Simulation summary

Task: estimate the HSE06 on r2SCAN geometries result for a Ga atom (bonded to 5 O; 3.01 Å from the defect) at an O vacancy with one H 2.3 Å away (charge -1; as H on metal; the missing O was bonded to 1 In and 2 Ga; the metals nearest to the vacant site are Ga at 1.5 Å, Zn at 1.6 Å, Zn at 2.3 Å, Ga at 2.5 Å and Ga at 3.0 Å) in amorphous-phase InGaZnO4 (remark: such values missed their lab check; a learned potential made the glass; metals trap two of the electrons, and in HSE06 such forms are almost never as stable as charge +1).
Answer: ⁷¹Ga C_Q 14.4 MHz

Q: What does DFT (r2SCAN) give for a boron–phosphorus defect pair (B_{Si}–P_{Si}) in α-quartz silicon dioxide (net magnetization 1 μB (q = -1), 0 μB (q = -2), metastable geometry for q = -2) (remark: one charge is never the lowest (negative U); the pair isn't bound at some charges; such values missed their lab check)?
A: The lattice relaxation energy in charge state -1, starting from the relaxed structure of charge state -2 is 2.12 eV, the Huang–Rhys factor on the q = -1 potential energy surface, starting from the q = -2 structure is 46, the 1D effective phonon energy ħΩ, charge -1, -1/-2 CCD is 41 meV, the lattice relaxation energy in charge state -2, starting from the relaxed structure of charge state -1 is 2.08 eV, the Huang–Rhys factor on the q = -2 potential energy surface, starting from the q = -1 structure is 64 and the 1D effective phonon energy ħΩ, charge -2, -1/-2 CCD is 28 meV.

Q: What does r2SCAN+rVV10 give for monoclinic ZrO2, space group P21/c, doped with zinc (3.12% of cation sites) and containing 1.56% compensating oxygen vacancies (+2% biaxial strain relative to the polar phase's (001) plane, lowest-energy orientation for this phase, one Zr31ZnO63 SQS cell) (remark: not checked against measurements)?
A: The computed E_g (counting any defect levels) is 4.2 eV.

Q: What does DFT (r2SCAN) give for Sb migration by the vacancy mechanism in Ni2Al3 [P-3m1] (on Al's site, paired with a vacancy of Al) (remark: in the lowest pair an atom of Ni has filled the Al vacancy and left its own site empty)?
A: The Bader charge on Sb in the most stable configuration is -0.32 e, the μ(Sb) in the lowest-energy state is 0 Bohr magnetons, the defect-induced volume change upon relaxation, lowest-energy state is -2.3 Å^3, the nearest antimony-nickel separation in the lowest-energy state is 2.54 Å and the nearest antimony-aluminum separation in the lowest-energy state is 2.84 Å.

Task: estimate the ωB97M-V/SMD//B3LYP-D4 result for the first transition state in the aqueous cleavage of the Si-Cl bond of Si(SiH3)3-Cl (a cluster model of silicon after a halogen's etch) by HF (1 further explicit water, etchant at 1 mol/L, associative path; at this point: Si-F forms and H transfer).
Answer: WBI of the Si–Cl bond to the leaving group 0.53, IAO charge on the central Si atom 0.32 e, leaving Cl atom charge (IAO) -0.55 e and WBI of the forming Si–F bond 0.24

Q: What does BEEF-vdW on rescaled rev-vdW-DF2 geometries give for a single nickel solute atom on a substitutional site 0.3 Å below the (10-11) surface of ruthenium (remark: the same calculation in rev-vdW-DF2 missed its lab check on pure metals)?
A: The energy of substituting an atom from ferromagnetic solid nickel for ruthenium, with the removed atom going to solid ruthenium is -0.19 eV and the E_segr from a like site at 4.4 Å depth to this site (negative if exothermic) is -0.55 eV.

Q: What does DFT (r2SCAN) give for a Zn atom (bonded to 4 O; 3.06 Å from the defect) at interstitial H (charge +1; as a hydroxyl; nearest metals Zn at 2.6 Å, Zn at 2.6 Å, Zn at 2.7 Å, Zn at 3.1 Å and Ga at 3.4 Å) in amorphous Ga-Zn oxide (Ga:Zn = 1:5) (remark: not checked against measurements; a learned potential made the glass; includes a lasting rearrangement of the glass; without the cell's charged background, about 0.2 eV higher per unit of positive charge; with the core hole its sign may differ)?
A: The initial-state ΔBE(Zn 1s) vs. the Zn mean in the defect-free film is -0.38 eV and the initial-state contribution to the Zn 1s binding energy shift, referenced to the same atom with no defect present is 0.07 eV.

Q: What does PBEsol ΔSCF on r2SCAN+rVV10 geometries give for an F atom (bonded to Si of the surface; 1.4 Å below the adsorbate-free surface's top heavy atom) of reacted SF4 (split into F2S (with no bond to the surface) and 2 × F (on Si)) on Si(100)-(2×1), with one Cl on each dimer atom (coverage 0.85 per nm²) (remark: not checked against measurements; other products may be lower)?
A: The F 1s BE shift from the 4-atom average of F bonded to S in gas-phase SF4 is -2.47 eV.